Simulation summary

La3Au3BiSbPH3 [R3]
functional: HSEsol
computed bandgap energy: 0.55 eV

barium copper phosphide (BaCu2P4) [I4/mmm]
functional: GGA-PBEsol
bulk resistivity at room temperature: 68.6 micro-ohm cm

AlB3N4 [Cm], +1.6% strain along [100], no Poisson relaxation
functional: rev-vdW-DF2
elastic strain energy: 1.265 meV per atom
uniaxial stress (tension positive): 2.994 GPa

Ga3NPAs [P3m1], at 15 GPa
functional: GGA-PBEsol
volume strain εV: -11.85 %

MnFe2Al [Fm-3m]
functional: LAK
remark: not the ground state
DOS near EF (about ±0.2 eV): 1.067 states/eV per atom
average vF: 2.705 10⁵ m/s
spin polarization near EF: -68.47 %
largest local spin magnetic moment μ_spin: 3.359 Bohr magnetons

titanium fluoride (TiF) [R-3m], biaxial ε∥ = +1%, (0001) plane
functional: rVV10
V/N: 13.5 Å³/atom

ScAgZn2 [Fm-3m]
functional: rSCAN
V/N: 16.4 Å³/atom

In3AlAsSb3 [Pm]
functional: SOGGA
bulk elastic modulus: 49 GPa

MgB2GeN4 [I-42m]
functional: HISS
computed bandgap energy: 5.25 eV

NiAl3 [C2/m], +2% uniaxial strain along [100]
functional: PET-OMAD-S (machine-learned potential)
V/N: 13.9 Å³/atom

TaTiZnGa [I-4m2]
functional: HSE
Debye temperature ΘD from the average sound velocity: 370.1 K

barium gallium silicide (BaGaSi) [P4/nmm]
functional: HSE
DOS near EF (about ±0.4 eV): 0.352 states/eV per atom
maximum zone-centre vibrational frequency of the computational cell: 272.7 1/cm

cesium lithium selenide (CsLiSe) [P4/nmm]
functional: DFT-LDA
bulk elastic modulus: 25 GPa

In4GaN3As2 [R3m]
functional: PET-MAD-S 1.6 (machine-learned potential)
E_form: 0.04 eV per atom

PdSnS4 [C2/m]
functional: rev-vdW-DF2
V/N: 20.8 Å³/atom

indium aluminum gallium selenide (In2AlGaSe4) [I-42m], fixed In2AlGaTe4 cell
functional: evGW0@r2SCAN
computed bandgap energy: 1.09 eV

LuScCS [R3m]
functional: r²SCAN
DOS near EF (about ±0.2 eV): 0.031 states/eV per atom

magnesium cadmium zinc oxide (MgCdZn2O4) [R3m]
functional: optB88-vdW
computed bandgap energy: 0.48 eV

ScInGa2N4 [R-3m], -2.4% biaxial strain in the (0001) plane
functional: r²SCAN
V/N: 10.3 Å³/atom

intermetallic Pt2Pd2Cd [Immm]
functional: PBEsol+DMFT
maximum PM-phase persistent d-shell moment: 0.057 Bohr magnetons
maximum instantaneous local moment of a d shell: 0.694 Bohr magnetons
quasiparticle mass renormalization: 1.055

Sr2Ca2Bi2S [I4/mmm]
functional: r2SCAN-L
computed bandgap energy: 1.02 eV

lanthanum silver nitride (LaAgN) [P4/nmm]
functional: optPBE-vdW
V/N: 19.0 Å³/atom

titanium vanadium carbide (Ti3VC2) [R-3m], fixed Ti3TaC2 cell
functional: GGA-PBEsol
phonon-limited in-plane resistivity ρab at 300 K: 48.43 micro-ohm cm
phonon-limited resistivity along the c axis at 300 K: 54.21 micro-ohm cm
EPC constant λ: 0.441
electron mean free path at 300 K: 3.112 nm

intermetallic BaLa2Cu [P4mm], fixed BaLa2Ag cell
functional: r²SCAN
mean nearest-neighbour distance: 3.376 Å
mean bond length between the Cu site and its 13 nearest neighbours: 3.559 Å

Sn3PbS3Se [Cm]
functional: r²SCAN
Hill shear modulus: 17.77 GPa
E_VRH: 45.44 GPa
maximum zone-centre vibrational frequency of the computational cell: 218.0 1/cm
νH: 0.279
longitudinal wave velocity of the polycrystalline aggregate: 3.159 km s⁻¹
isotropic aggregate VS: 1.750 km s⁻¹

magnesium zinc cadmium telluride (Mg2ZnCdTe4) [Pm], biaxial ε∥ = -2.4%, (001) plane
functional: SevenNet-l3i5 (machine-learned potential)
V/N: 33.0 Å³/atom

intermetallic Mn2FeAl3 [P4/mmm], [001]–[110] shear strain: +4.5%
functional: SevenNet-0 (machine-learned potential)
elastic strain energy: 8.152 meV per atom
shear stress: 4.709 GPa

lead mercury zinc telluride (PbHg3ZnTe5) [R3m]
functional: r²SCAN
E_form: -0.26 eV per atom

ZrNb3N4 [I4/mmm]
functional: r2SCAN+SOC
computed bandgap energy: 0.00 eV

KNa4CuO2Se [P4/mmm], +3% strain along [001], no Poisson relaxation
functional: N12
computed bandgap energy: 1.48 eV

Sc4TiVCo6 [C2/m]
functional: GGA-PBEsol
E_form: -0.31 eV per atom

potassium lithium telluride (KLiTe) [P-6m2]
functional: r2SCAN+D3(BJ)
computed bandgap energy: 2.70 eV